DFT results

Compound	Space group	System	Functional	Remark	Result
clean RuAl(110) surface	-	surface Ru atom (bonded to 6 Al and 4 Ru, and to C and O of the adsorbate; 0.1 Å above the adsorbate-free surface's top heavy atom) beside intact adsorbed CF3COOH, coverage 1.00 per nm²	PBEsol ΔSCF on r2SCAN+rVV10 geometries	its lab check passed, but had no case like this	Ru 3d5/2 binding energy shift relative to the substrate peak 0.50 eV
PtAl	P213	stoichiometric crystal	PBEsol + transition-state theory with r2SCAN vibrations	the same calculation in r2SCAN missed its lab check on diffusion in compounds; a lower path may exist	E_a of the net-transport (non-tracer) diffusivity of Pt at 300 °C 3.94 eV; log₁₀ of the Pt diffusivity for net mass transport (not the tracer diffusivity) in cm²/s at 100 °C -53.1; log₁₀ of the Pt diffusivity for net mass transport (not the tracer diffusivity) in cm²/s at 300 °C -34.5; log₁₀ of the Pt diffusivity for net mass transport (not the tracer diffusivity) in cm²/s at 400 °C -29.4
gas-phase reaction PH2(hmds) → PH2 + hmds	-	hmds: bis(trimethylsilyl)amido	PBE0-D3(BJ)	-	r(P-N), leaving ligand, reactant geometry 1.715 Å; total Mayer-Wiberg bond order to the leaving ligand 0.95; relaxed bond stiffness (inverse compliance) of the bond being cleaved 372 N/m; q_Bader(leaving ligand) in the reactant -0.67 e; electronic dissociation energy to unrelaxed fragments 349 kJ/mol
gaseous In(OH)	-	name: hydroxoindium	r2SCAN-D4//ωB97X-D3(BJ)	not checked against measurements; more diffuse functions might bind the anion more	AEA 0.21 eV; E(neutral) − E(anion) at the anion's equilibrium geometry 0.27 eV
Σ3 [1-10] (441)/(225) asymmetrical tilt grain boundary in bcc tantalum	-	-	RPBE	not checked against measurements; a lower structure may exist; may depend on the cell's size	work of separation of the interface 3.92 J m⁻²
InGaZnO4 (amorphous, low density, 5.24 g/cm³)	-	O atom (bonded to 1 Ga and 2 Zn; 3.12 Å from the defect) at an O vacancy holding one H (charge -1; as H on metal; the missing O was bonded to 1 In and 2 Zn; nearest metals Zn at 1.9 Å, In at 2.4 Å, Zn at 2.8 Å, Ga at 3.2 Å and Ga at 3.4 Å)	LAK on r2SCAN geometries	such values missed their lab check; a learned potential made the glass; metals trap two of the electrons, and in HSE06 such forms are almost never as stable as charge +1	¹⁷O quadrupole coupling constant (C_Q) 4.97 MHz
bare (100)-oriented silicon surface with asymmetric dimers in a primitive (2×2) pattern	-	surface Si atom (bonded to 3 Si, and to Si of the adsorbate; 0.3 Å below the adsorbate-free surface's top heavy atom) beside reacted SiH3Cl (split into SiH3 (on Si) and Cl (on Si)), coverage 0.85 per nm²	PBEsol ΔSCF on r2SCAN+rVV10 geometries	its lab check passed, but had no case like this; other products may be lower	BE(Si 2p3/2) relative to E_vac of the surface prior to adsorption (single-line experimental calibration) 104.46 eV; Si 2p3/2 binding energy shift relative to the substrate peak 0.12 eV
tantalum(III) nitride	P-62m	O bound to the N vacancy, O next to 5 Ta, including the vacancy's formation, O taken from H2O with release of H2, removed N referred to the pure element	r2SCAN+rVV10 on rescaled r2SCAN geometries	not checked against measurements	solution energy E_sol excluding zero-point energy 1.88 eV; solution energy E_sol with r²SCAN ZPE 1.67 eV
clean NiAl(110) surface	-	surface Al atom (bonded to 6 Ni and 3 Al, and to Cl of the adsorbate; 0.2 Å above the adsorbate-free surface's top heavy atom; one of 4 alike) beside reacted SnCl4 (split into Cl3Sn (on Al and Ni) and Cl (on Al and Ni)), coverage 1.08 per nm²	r2SCAN+rVV10	other products may be lower	shortest Al-Ni bond distance 2.48 Å; d_max(Al–Ni) 2.67 Å; shortest Al–Al bond length 2.86 Å; largest bonded Al–Al distance 3.01 Å; surface–adsorbate Al–Cl bond length 2.27 Å
La-doped rutile TiO2 with 2 La replacing Ti and 1 O vacancy per 8 formula units	-	lowest arrangement found, (110) film at +2% biaxial strain, space group P1, the ideal rutile cell's axes a ≤ b	PBEsol	the same calculation in r2SCAN+rVV10 missed its lab check; the rutile cell is partly reconstructed; for one orientation of the dopants; r2SCAN+rVV10 missed a lab check of how strain shifts anatase's soft mode; undoped rutile TiO2 comes out much too soft	soft TO mode frequency for E ∥ a 205 cm⁻¹; b-axis soft-mode frequency 148 cm⁻¹; soft-mode frequency (E ∥ c) 200 cm⁻¹; fractional soft-mode contribution to ε_ion along a 0.10; ratio of the soft-mode dielectric strength to the ionic permittivity along b 0.11; soft-mode fraction of the ionic dielectric tensor component ε_ion,cc 0.12
aluminum at the coincidence-lattice interface of copper (111) with the (0001) face of β-phase Si3N4	-	one solute atom per 0.50 nm², matched at 9:1 surface cells, rotated by 0°, Si3N4 strained by -0.3% and -0.3%	r2SCAN	not checked against measurements; an idealized interface, with no sites tried inside the Si3N4	segregation energy at the most stable site, relative to a substitutional site in bulk Cu (negative = favorable segregation) -0.27 eV
SiClN(C(CH3)(NCH(CH3)2))(CH(CH3)2)* → SiN(C(CH3)(NCH(CH3)2))(CH(CH3)2)* + Cl* on the Ni-terminated δ-Ni2Si(100) surface (axes b < a < c)	-	-	optB88-vdW//rev-vdW-DF2	not checked against measurements; the surface itself rearranges	energy change of the surface reaction, each species adsorbed on its own -0.22 eV
baddeleyite-type hafnium(IV) oxide	-	As at the O position (AsO), on the O site with 3 Hf neighbours at a mean 2.08 Å, net spin 0 μB at charge +3 and 1 μB at charge +2, in a metastable form at charge +3	HSE06	it has rearranged away from the named sites; one charge is never the lowest (negative U)	configuration-coordinate difference ΔQ between the q = +3 and q = +2 equilibrium geometries 5.75 amu^½ Å; largest single-atom relaxation between charge states +3 and +2 0.49 Å
O-vacancy defect with 2 added H near the interface of amorphous SiO2 on amorphous InGaZnO4, model 2	-	3.2 Å into the amorphous InGaZnO4 from interface 1	r2SCAN	one site in one model; a nearby site is lower; a lower state of another sort isn't counted; a lower structure may be missing; the passivant doesn't stay bonded at the defect; the defect moves or rebonds away from this site; an unsure charge correction; its depth differs with its charge; not checked against measurements	binding energy relative to 2 separated H interstitials 5.0 Å deep in amorphous InGaZnO4 (positive for binding), with the Fermi level at the a-InGaZnO4 VBM 1.32 eV
Co substituting for Ru at the metastable form of the coincidence interface of RuAl(110) with O-terminated α-quartz SiO2(0001)	-	one solute atom per 1.26 nm², matched at 10:6 surface cells, rotated by 0°, SiO2 strained by 1.1% and -1%	PBEsol	not checked against measurements; an idealized interface, with no sites tried inside the SiO2; the partner has distorted; the clean interface may be only metastable; the interface was relaxed in a higher electronic state; the solute relaxes over 1 Å off that site	segregation energy at the most stable site, relative to a substitutional site in bulk RuAl (negative = favorable segregation) -0.56 eV
4H polytype of SiC (P6₃mc) with phosphorus substituted for 2.78% of its silicon atoms (1.3×10²¹ dopants per cm³)	-	periodic array of neutral dopants, site beside 4 C (quasi-cubic), at the undoped r2SCAN lattice, site symmetry 3m, no spin-orbit coupling	r2SCAN	the same calculation in HSE06 missed its lab check; another form is close in energy, and other methods may prefer it	rigid-band optical mass m*_opt along c of the undoped crystal at matched electron density 0.694 m₀; basal-plane (⊥ c) electron conductivity mass of the pristine host under equivalent rigid-band n-type doping 0.376 m₀
gaseous CoCp(N2)	-	name: (cyclopentadienyl)(dinitrogen)cobalt	ωB97M-V//ωB97X-D3(BJ)	-	vertical ionization energy 6.95 eV
gaseous InCl2(OH2)	-	name: aquadichloroindium	CCSD(T)//ωB97X-D3(BJ)	not checked against measurements	vertical ionization energy 8.60 eV; adiabatic ionisation energy 7.24 eV; vertical electron affinity (VEA) 2.32 eV; AEA 3.22 eV; E(neutral) − E(anion) at the anion's equilibrium geometry 4.07 eV
1,3-dimethylimidazol-2-ylidene adsorbed on bare Mo(110)	-	coverage 0.89 per nm², intact	rev-vdW-DF2	-	shortest adsorbate–surface C–Mo distance 2.12 Å
HF on the (101) surface of α-cristobalite SiO2 carrying 4.9 Cl atoms per nm²	-	coverage 0.61 per nm², intact	ωB97M-V//r2SCAN+rVV10	not checked against measurements	adsorption energy E_ads (negative = exothermic) -0.24 eV
amorphous In-Ga-O with In:Ga = 1:1	-	Ga atom (bonded to 4 O; 3.38 Å from the defect) at interstitial H (charge +1; as a hydroxyl; nearest metals In at 2.7 Å, In at 2.7 Å, Ga at 2.8 Å, In at 2.8 Å and In at 2.9 Å)	HSE06 on r2SCAN geometries	such values missed their lab check; a learned potential made the glass; includes a lasting rearrangement of the glass	⁷¹Ga quadrupolar coupling constant C_Q 27.0 MHz
La2CuGe6	Amm2	r2SCAN structure, axes b < a < c	PBEsol + Boltzmann transport with a constant mean free path	not checked against measurements	[ρ(B) − ρ(0)]/ρ(0) (orbital, B ⊥ J, mean of three axes, Bλ = 100 T nm) 3.7 %; [ρ(B) − ρ(0)]/ρ(0) (orbital, B ⊥ J, mean of three axes, Bλ = 1000 T nm) 94 %; orbital contribution to the longitudinal magnetoresistance at Bλ = 100 T nm, averaged over x, y and z 1.4 %; orbital contribution to the longitudinal magnetoresistance at Bλ = 1000 T nm, averaged over x, y and z 18 %
initially bare Ge(100), with buckled dimers (p(2×2)), after adsorbing 6.3 Cl per nm²	-	reaction Cl(g) → Cl(surface), 1.28 nm² cell	r2SCAN+rVV10	this method missed its lab check on metals	avg. reaction energy, zero to current coverage -3.55 eV
pristine CoSi2(111) terminated by a complete Si–Co–Si triple layer	-	Cl atom (in Cl3Ti; bonded to Ti) of reacted TiCl4 (split into Cl3Ti (on Co and Si) and Cl (on Co and Si)), coverage 0.91 per nm²	r2SCAN ΔSCF on r2SCAN+rVV10 geometries	not checked against measurements; other products may be lower	Cl 2p3/2 binding energy shift relative to Cl bonded to Ti in gas-phase TiCl4 (work function of the adsorbate-free surface added) -3.01 eV; ΔBE_initial(Cl 2p3/2) vs. Cl bonded to Ti in TiCl4(g), with Φ of the adsorbate-free surface added -0.71 eV; screening term in ΔE_B(Cl 2p3/2) relative to Ti-bound Cl in TiCl4(g), with the adsorbate-free work function φ added to the Fermi-referenced E_B -2.30 eV
a-AlN	-	reaction Al-N + HCl → Al-Cl + H-N of one molecule with one Al-N bond, at one 1.92 Å bond picked as typical, with the attacked Al bonded to 4 N, and the leaving N to 4 Al at angles of 102°, 106° and 124° to the bond	r2SCAN+rVV10	a learned potential made the glass; other bonds change too; the molecule falls apart with no barrier	ZPE(products) − ZPE(free reactant molecule) − ZPE(empty glass) 0.21 eV
the reactant complex of the gas-phase reaction Zr(N(CH3)2)4 + SiH3NHSiH3 → Zr(N(SiH3)2)(N(CH3)2)3 + HN(CH3)2	-	singlet; second reactant: a molecular model of an imide bridge; surface modeled: silicon nitride	ωB97M-V//ωB97X-D3(BJ)	not checked against measurements	H(298 K) − ΣH(free reactants, 298 K) -42.1 kJ/mol
the gas-phase reaction BH2N(C(CH3)(NCH3))(CH3) → BH2N(C(CH3)(N))(CH3) + CH3	-	-	a collision-limit estimate on r2SCAN-D4//PBE0-D3(BJ) with Lindemann falloff	not checked against measurements	decadic logarithm of the maximum rate coefficient in s⁻¹ at 300 °C in 100 Pa of N2 -8.7
gaseous SBr2	-	name: sulfur dibromide	PBE0-D3(BJ)//ωB97X-D3(BJ)	not checked against measurements	vertical ionization energy 9.09 eV; vertical electron affinity (VEA) 0.98 eV; AEA 2.29 eV; E(neutral) − E(anion) at the anion's equilibrium geometry 3.55 eV
Al(N(CH3)2)Br2* on Al-terminated γ-TiAl(110)	-	-	rev-vdW-DF2	-	nearest-neighbor distance from adsorbate Al to surface Al 2.77 Å; shortest Al-Ti distance (adsorbate Al, surface Ti) 2.77 Å; shortest Br-Al distance (adsorbate Br, surface Al) 2.55 Å; shortest N-Al distance (adsorbate N, surface Al) 2.01 Å; maximum Al–Br bond distance in the adsorbate 2.57 Å; Al–N bond length in the adsorbate 1.99 Å
wurtzite GaN with 20.8% B on the cation sublattice	-	stress-free, one quasi-random Ga38B10N48 cell, single domain	r2SCAN+rVV10	this method missed its lab check	d31 piezoelectric coefficient -0.9 pm/V; d15 piezoelectric coefficient -2.2 pm/V
single Cu atom on freestanding 1H-WS2 monolayer with two adjacent S column vacancies (four S atoms missing)	-	-	rev-vdW-DF2 on r2SCAN+rVV10 geometries	the same calculation in r2SCAN+rVV10 missed its lab check; a lower state that displaces an atom of the sheet isn't counted	binding energy at the most stable site, relative to the free atom (positive = bound) 2.96 eV; most favorable site energy, adatom on the perfect sheet as reference -1.85 eV
silicon dangling bond back-bonded to three carbon atoms near the interface of SiO2 with the (11-20) face of 4H-SiC	-	0.8 Å into the 4H-SiC from interface 2, total charge +1, reaction: Si-H + H in a bond of the channel → bare Si + H2	HSE06	one path at one site in one model; an end point may not be fully relaxed; the path dips below its start; this method missed its lab check	reaction energy ΔE_r (E_FS − E_IS) -0.30 eV